Compound; Symmetry; System; Method; Remark; Result
KEuSiS₄; P2₁/m; Ga_{Si}, substituted fraction x = 1/4; HSE06; doubtful: the run may have ended in a false, metastable or unconverged electronic or spin state; "density of states within about 0.4 eV of the Fermi energy 0.204 states/eV per atom; spin polarisation near the Fermi level 83.39 %"
A15 V₃Ge; -; Be_{Ge}, substituted fraction x = 1/8; r2SCAN+SOC; -; density of states within about 0.4 eV of the Fermi energy 1.230 states/eV per atom
V₂MoMn; P4/mmm; Re_{Mn}, substituted fraction x = 1/8; r2SCAN; -; density of states within about 0.4 eV of the Fermi energy 0.574 states/eV per atom
Ta₃Co₆AsP₅; P31c; long dopant–dopant distance; HSE06; -; density of states within about 0.4 eV of the Fermi energy 0.364 states/eV per atom
Hf₂NbPd₉; P4/mmm; Nb_{Pd}⁰ (site 2 of 4), 24 atoms per supercell; HSE12s; -; density of states within about 0.4 eV of the Fermi energy 0.400 states/eV per atom
Ca₃Pd₉B₂Ge; P3̄; Sc_{Ca} (12-fold site), substituted fraction x = 1/9; PBEsol; -; density of states within about 0.4 eV of the Fermi energy 0.334 states/eV per atom
Nb3In; Pm-3n; Bi substituting for Nb, 1 in 24; r2SCAN; -; density of states within about 0.4 eV of the Fermi energy 0.970 states/eV per atom
Y₃Ni₇Ge₄; C2/m; -; PBEsol; -; density of states within about 0.4 eV of the Fermi energy 0.691 states/eV per atom
TaNbIn; I4mm; V_{In}⁰, 27 atoms per supercell; r2SCAN; -; density of states within about 0.4 eV of the Fermi energy 0.762 states/eV per atom
Au₆Ag₂Zn₃; C2/m; -; rVV10+SOC; -; density of states within about 0.4 eV of the Fermi energy 0.277 states/eV per atom
BaW4O12; Im-3m; neutral O vacancy, 34-atom cell; GAM; -; density of states within about 0.4 eV of the Fermi energy 0.260 states/eV per atom
Hf₅GaSb₃; P6₃/mcm; Bi_{Sb}, substituted fraction x = 1/12; PBEsol; -; density of states within about 0.4 eV of the Fermi energy 0.414 states/eV per atom
Sc₂FeRh₅B₂; P4/mbm; Co_{Rh} (14-fold site), substituted fraction x = 1/20; PBEsol; -; "density of states within about 0.4 eV of the Fermi energy 0.470 states/eV per atom; spin polarisation near the Fermi level -19.04 %; net magnetic moment of the simulation cell (spin only) 17.21 μ_B; maximum local spin moment 3.179 μ_B"
Ta₄Nb₅; P3̄m1; Mn_{Ta} (next to 8 Nb), substituted fraction x = 1/16; r2SCAN; -; density of states within about 0.4 eV of the Fermi energy 1.251 states/eV per atom
VW₃Rh₈; C2/m; -; PBEsol; doubtful: it relaxed to a cell whose proportions differ from the given one's by over 8%; "density of states within about 0.4 eV of the Fermi energy 0.870 states/eV per atom; Voigt–Reuss–Hill shear modulus 135.1 GPa; polycrystalline Young's modulus (Hill) 349.9 GPa; maximum zone-centre phonon frequency ω_max of the modelled cell 261.7 cm⁻¹; E_mix (ref. WRh₂ and VRh₂, both I4/mmm) 3.477 meV atom⁻¹; Hill-averaged Poisson ratio 0.295"
Zr₃Ti₂Pt₃; P6₃/mcm; -; r2SCAN+D3(BJ)-ATM; -; density of states within about 0.4 eV of the Fermi energy 0.880 states/eV per atom
Y₃In₄; R3̄; -; r2SCAN; -; density of states within about 0.4 eV of the Fermi energy 0.603 states/eV per atom
CrIr₈; I4/mmm; Cu_{Ir} (next to 1 Cr and 11 Ir), substituted fraction x = 1/24; HSE06; -; density of states within about 0.4 eV of the Fermi energy 0.660 states/eV per atom
Mg14InGa; P4/mmm; neutral N interstitial, 64-atom cell; r2SCAN+SOC; doubtful; density of states within about 0.4 eV of the Fermi energy 0.344 states/eV per atom
Hf₂ZrV₂Se₁₀; C2/m; P_{Se} (next to 2 Hf and 1 V), 10% P substitution; rVV10; -; "density of states within about 0.4 eV of the Fermi energy 0.456 states/eV per atom; spin polarisation near the Fermi level 44.44 %; net magnetic moment of the simulation cell (spin only) 1.152 μ_B; maximum local spin moment 1.177 μ_B"
Ba₂GeTe₅; Cm; Teᵢ⁰, 32 atoms per supercell; r2SCAN; -; density of states within about 0.4 eV of the Fermi energy 0.168 states/eV per atom
Ca₂PdCuP₂; P6̄m2; Ag_{Pd}, substituted fraction x = 1/4; MS-PBEl; doubtful; density of states within about 0.4 eV of the Fermi energy 0.181 states/eV per atom
Y₅BSe₄; I4/m; Sc_{Y} (next to 2 B and 4 Se), substituted fraction x = 1/15; r2SCAN+SOC; -; density of states within about 0.4 eV of the Fermi energy 0.330 states/eV per atom
Pd₄NiCuSn₂; Pmmm; Pd_{Sn}⁰, 32 atoms per supercell; HSE06; -; density of states within about 0.4 eV of the Fermi energy 0.262 states/eV per atom